Crystal & System & Functional & Remark & Result \\
\hline
interstitial O near the a-HfO$_{2}$/a-In$_{3}$GaZn$_{2}$O$_{8}$ interface & 5.1 Å past interface 1 into the amorphous HfO$_{2}$, for q = +2 bound to 3 Hf + 1 O, for q = -2 bound to 3 Hf, E$_{F}$ at the a-In$_{3}$GaZn$_{2}$O$_{8}$ valence-band edge, reference O$_{2}$ molecules & HISS & one site in one model; the defect moves or rebonds away from this site; not checked against measurements & E$_{form}$(q = +2) 0.45 eV; E$_{form}$(q = 0) 0.65 eV \\
NH$_{2}$ adsorbate on Rh(211) predosed with 1.7 hfac per square nanometre & 1.78 nm² cell, hfac: hexafluoroacetylacetonate & RPBE//rev-vdW-DF2 & the same calculation in rev-vdW-DF2 missed its lab check on clean surfaces; the layer has a lower arrangement that the search missed; the search may have missed a lower arrangement of the layer & formation energy (reference species: NH$_{3}$(g), H$_{2}$(g)) -0.59 eV \\
interstitial H close to the a-SiO$_{2}$/($\bar{2}$01)-oriented β-Ga$_{2}$O$_{3}$ interface & 5.9 Å into the amorphous SiO2 from interface 2, bonded to 1 O at charge +1, bonded to 1 Si at charge -1, Fermi level at the VBM of β-Ga2O3, against H2 molecules & HISS & one site in one model; includes a wider rearrangement of the stack; not converged with the cell's size; not checked against measurements & E$_{form}$(q = -1) 4.62 eV \\
AlF2 adsorbed on Al-terminated D023-ZrAl3(110) & - & optB88-vdW//rev-vdW-DF2 & the same calculation in rev-vdW-DF2 missed its lab check & formation energy relative to Al(s), HF(g) and H$_{2}$(g) -4.06 eV \\
nitrogen vacancy near the Si$_{2}$N$_{2}$O/Si(001) interface & a-Si$_{2}$N$_{2}$O, 2.4 Å from interface 1, 3-Si-bonded site, E$_{F}$ at Si VBM, chemical potential from the N$_{2}$ molecule & r²SCAN & one site in one model; the defect moves or rebonds away from this site; not checked against measurements & E$_{form}$(q = +1) 2.87 eV \\
atomic H on the (110) facet of NiAl terminated by both Al and Ni, precovered with 7.5 CH$_{3}$ per square nanometre & periodic surface cell of 0.94 square nanometres & r2SCAN+rVV10//rev-vdW-DF2 & the same calculation in rev-vdW-DF2 missed its lab check on clean surfaces; the layer rearranges into a lower form than its reference & formation energy E$_{f}$ with respect to gaseous H$_{2}$ -0.49 eV; change in adsorption energy relative to the clean surface (positive = weaker binding) -0.04 eV \\
CN on Al/Cu-terminated η2-CuAl(001) (axis setting b < c < a) & - & RPBE//rev-vdW-DF2 & the same calculation in rev-vdW-DF2 missed its lab check & E$_{f}$ [CH$_{4}$(g)/NH$_{3}$(g)/H$_{2}$(g) reference] 2.33 eV \\
SiH$_{3}$SiHSiH$_{3}$ on iPr-amd-precovered Ni/Si-terminated NiSi(111) (1.3 iPr-amd/nm²) & 1.54 nm² cell, iPr-amd: N,N'-diisopropylacetamidinate & rev-vdW-DF2 & this method missed its lab check on clean surfaces; an adsorbed state may be short-lived & formation energy (reference species: SiH$_{4}$(g), H$_{2}$(g)) -0.94 eV \\
an O vacancy near the interface of HfO2/SiO2 on Si0.75Ge0.25(001) strained to Si & 2.5 Å into the amorphous SiO2 from interface 1, the upper (001) face of Si0.75Ge0.25 against SiO2, at a site bonded to 2 Si, Fermi level at the VBM of Si0.75Ge0.25, against O2 molecules & HSE06 & one site in one model; not checked against measurements & E$_{form}$(q = +2) 8.23 eV; E$_{form}$(q = +1) 8.02 eV; E$_{form}$(q = 0) 5.73 eV \\
H adsorbed at the Si termination of IrSi(011) (b < a < c axis convention) in the presence of 8.9 pre-adsorbed CH$_{3}$ per nm² & periodic surface cell of 1.57 square nanometres & RPBE//rev-vdW-DF2 & the same calculation in rev-vdW-DF2 missed its lab check on clean surfaces; the layer has a lower arrangement that the search missed & formation energy E$_{f}$ with respect to gaseous H$_{2}$ -0.44 eV; change in adsorption energy relative to the clean surface (positive = weaker binding) -0.21 eV \\
interstitial O near the interface of amorphous SiO2 on amorphous InGaZnO4 & 1.8 Å into the amorphous SiO2 from interface 1, bonded to 2 Si at charge +2, bonded to 2 Si at charge -2, Fermi level at the VBM of amorphous InGaZnO4, against O2 molecules & r²SCAN & one site in one model; includes a wider rearrangement of the stack; the defect moves or rebonds away from this site; not converged with the cell's size; an unsure charge correction; its depth differs with its charge; not checked against measurements & E$_{form}$(q = +2) 1.11 eV \\
interstitial Cl in a-InGaZnO$_{4}$ at a reduced density of 4.75 g/cm³ & site where it relaxes to chloride at q = -1, with a Cl–Zn bond of 2.42 Å and a Cl–In bond of 2.66 Å, Fermi level at the CBM, referenced to ½Cl$_{2}$ & HISS & a learned potential made the glass; not checked against measurements; one site in one model; includes a lasting rearrangement of the glass & E$_{form}$, charge state -1 -2.12 eV \\
interstitial O near the a-HfO$_{2}$/a-SiO$_{2}$ interface & d = 5.3 Å from interface 1 into a-HfO$_{2}$, bonding: 2 O (q = +2), 3 Hf (q = -2), E$_{F}$ = VBM of a-HfO$_{2}$, reference: molecular O$_{2}$ & HSE06 & one site in one model; the defect moves or rebonds away from this site; not converged with the cell's size; not checked against measurements & E$_{form}$(q = 0) 1.08 eV \\
Cl interstitial in amorphous Ga$_{2}$O$_{3}$ & mean over 4 sites with 1 Ga around the defect's anion, Fermi level at the conduction band minimum, against ½Cl2 & HSE06 & a learned potential made the glass; not checked against measurements & E$_{form}$, charge state -1 -1.25 eV \\
atomic H adsorbed on Mo(321) precovered with 3.6 N(CH3)2 per nm² & 1.11 nm² cell & r2SCAN+rVV10//rev-vdW-DF2 & the same calculation in rev-vdW-DF2 missed its lab check on clean surfaces & formation energy E$_{f}$ with respect to gaseous H$_{2}$ -0.97 eV; change in adsorption energy relative to the clean surface (positive = weaker binding) -0.08 eV \\
near-interface hydrogen interstitial in Al$_{2}$O$_{3}$/4H-SiC(0001) & 0.4 Å into the amorphous Al2O3 from interface 2, the C face, (000-1), of 4H-SiC against Al2O3, bonded to 1 C at charge +1, bonded to 1 C at charge -1, Fermi level at the VBM of 4H-SiC, against H2 molecules & HISS & one site in one model; includes a wider rearrangement of the stack; not checked against measurements & E$_{form}$(q = -1) -0.08 eV \\
CH$_{3}$C adsorbate on the Al/Ru-terminated RuAl(110) facet & - & r2SCAN+rVV10//rev-vdW-DF2 & the same calculation in rev-vdW-DF2 missed its lab check; the slab's lower magnetic state isn't used & formation energy (reference species: CH$_{4}$(g), H$_{2}$(g)) 1.01 eV \\
cyclo-[CH(SiH)CHCHCHCH] on Si-terminated Mo$_{5}$Si$_{3}$(110) & - & r2SCAN+rVV10//rev-vdW-DF2 & the same calculation in rev-vdW-DF2 missed its lab check & E$_{f}$ [SiH$_{4}$(g)/CH$_{4}$(g)/H$_{2}$(g) reference] 5.05 eV \\
Zn on Hf's site near the interface of amorphous HfO2 on amorphous InGaZn4O7 & 1.0 Å into the amorphous HfO2 from interface 2, at a site bonded to 7 O, Fermi level at the VBM of amorphous InGaZn4O7, against hcp Zn and hcp Hf & r²SCAN & one site in one model; not checked against measurements & E$_{form}$(q = 0) 9.51 eV; E$_{form}$(q = -1) 10.57 eV \\
interstitial O$_{2}$ molecule in a-InZnO with In:Zn = 1:5 & at a site beside a void where it rests at charge 0 as a triplet O$_{2}$ molecule, O–Zn bonds of 2.26 Å and 2.24 Å, Fermi level at the conduction band minimum, against O$_{2}$ gas & DD-PBE0 & a learned potential made the glass; not checked against measurements, and a related check on crystals missed; without dispersion; one site in one model & E$_{form}$, charge state -1 0.02 eV; E$_{form}$, charge state -2 -0.54 eV \\
N vacancy near the interface of SiO2 on Si3N4 (model 2) & 1.2 Å deep in amorphous Si$_{3}$N$_{4}$ measured from interface 2, site bonded to 3 Si atoms, Fermi level at its own VBM, N$_{2}$ molecules as reservoir & r²SCAN & one site in one model; not checked against measurements & E$_{form}$(q = 0) 4.79 eV; E$_{form}$(q = -1) 5.66 eV \\
interstitial H near the a-HfO$_{2}$/a-In$_{2}$O$_{3}$ interface & d = 4.9 Å from interface 1 into a-In$_{2}$O$_{3}$, bonding: 1 O (q = +1), 1 In (q = -1), E$_{F}$ = VBM of a-In$_{2}$O$_{3}$, reference: molecular H$_{2}$ & HSE06 & one site in one model; not checked against measurements & E$_{form}$(q = +1) -3.60 eV; E$_{form}$(q = -1) 4.18 eV \\
interstitial H near the interfaces of the ZrO$_{2}$/SiO$_{2}$/Si(001) structure & 0.7 Å into the amorphous SiO2 from interface 2, the first interface of SiO2 with ZrO2, bonded to 1 O at charge +1, bonded to 2 Zr at charge -1, Fermi level at the VBM of Si, against H2 molecules & r²SCAN & one site in one model; the H stays a proton, with its electrons on the stack's own atoms; not checked against measurements & E$_{form}$(q = 0) 0.99 eV \\
Ga-site vacancy close to the HfO$_{2}$/GaAs(110) interface & 5.0 Å into the GaAs from interface 2, the lower (110) face of GaAs against HfO2, at a site bonded to 4 As, Fermi level at the VBM of GaAs, against α-Ga & r²SCAN & one site in one model; not checked against measurements & E$_{form}$(q = -2) 3.94 eV; E$_{form}$(q = -3) 4.47 eV \\
Hf(CH$_{3}$O)(CH$_{3}$)* on Si-terminated HfSi(210) (cell axes b < c < a) & - & RPBE//rev-vdW-DF2 & the same calculation in rev-vdW-DF2 missed its lab check & formation energy taking Hf(s), CH$_{4}$(g), H$_{2}$O(g) and H$_{2}$(g) as the reference states 0.63 eV \\
cyclo-C(CH$_{2}$CH$_{3}$)(Si)CHCHCHCH adsorbed on the Co/Si-terminated CoSi$_{2}$(110) surface & - & optB88-vdW//rev-vdW-DF2 & the same calculation in rev-vdW-DF2 missed its lab check & E$_{f}$ [CH$_{4}$(g)/SiH$_{4}$(g)/H$_{2}$(g) reference] 5.96 eV \\
interstitial O near the a-Al$_{2}$O$_{3}$/a-InGa$_{3}$Zn$_{2}$O$_{8}$ interface & 0.9 Å into the amorphous InGa3Zn2O8 from interface 2, bonded to 1 Al + 1 Ga + 1 O at charge +2, bonded to 1 Ga + 1 In + 1 Zn at charge -2, Fermi level at the VBM of amorphous InGa3Zn2O8, against O2 molecules & HSE06 & one site in one model; the defect moves or rebonds away from this site; not checked against measurements & E$_{form}$(q = +1) 0.42 eV \\
CH$_{3}$CHI adsorbed on Cl-precovered Ru(0001) with 5.9 Cl atoms per nm² & periodic surface cell of 1.02 square nanometres & RPBE//rev-vdW-DF2 & the same calculation in rev-vdW-DF2 missed its lab check on clean surfaces & E$_{f}$ [CH$_{4}$(g)/HI(g)/H$_{2}$(g) reference] 2.49 eV; change in adsorption energy relative to the clean surface (positive = weaker binding) -0.84 eV \\
a Ge vacancy near the interface of SiO2 on Si0.5Ge0.5(001) strained to Si & 4.9 Å into the Si0.5Ge0.5 from interface 2, at a site bonded to 2 Ge + 2 Si, Fermi level at the VBM of Si0.5Ge0.5, against Ge & HISS & one site in one model; not converged with the cell's size; not checked against measurements & E$_{form}$(q = +1) 3.90 eV; E$_{form}$(q = -1) 4.28 eV \\
SiH$_{2}$SiH$_{2}$ on a ScSi(010) surface terminated by both Sc and Si atoms (indexed with c < a < b) & - & rev-vdW-DF2 & this method missed its lab check & formation energy (reference species: SiH$_{4}$(g), H$_{2}$(g)) -1.57 eV \\
interstitial F near the interface of SiO2 on Si(001) (model 2) & 1.3 Å into the Si from interface 1, bonded to 2 Si at charge +1, bonded to 1 Si at charge -1, Fermi level at the VBM of Si, against F2 molecules & r²SCAN & one site in one model; includes a wider rearrangement of the stack; its rebonding leaves an atom further out short of a bond; the defect moves or rebonds away from this site; its depth differs with its charge; not checked against measurements & E$_{form}$(q = -1) -3.26 eV \\
V_O near the a-Al$_{2}$O$_{3}$/1L-WSe$_{2}$ interface & 4.1 Å inside amorphous Al$_{2}$O$_{3}$ from interface 1, site coordinated by 4 Al, Fermi level at the valence band maximum of single-layer WSe$_{2}$, relative to O$_{2}$ molecules & HISS & one site in one model; not checked against measurements & E$_{form}$(q = +1) 5.15 eV; E$_{form}$(q = 0) 7.07 eV \\